First-principles data

With r2SCAN ΔSCF on r2SCAN+rVV10 geometries, we obtain for a surface Mo atom (bonded to 10 Mo, and to N of the adsorbate; 0.1 Å above the adsorbate-free surface's top heavy atom) beside intact adsorbed NF3 on Mo(110) (clean surface) (coverage 0.89 per nm²) (remark: its lab check passed, but had no case like this; at best metastable, as a reacted form is lower) a core-level Mo 3d5/2 binding energy (from the Fermi level, calibrated to one measured line) of 227.69 eV, a core-level Mo 3d5/2 binding-energy shift (relative to the substrate's own line) of -0.21 eV, an initial-state part of the Mo 3d5/2 shift (relative to the substrate's own line) of -0.08 eV and a final-state (screening) part of the Mo 3d5/2 shift (relative to the substrate's own line) of -0.13 eV.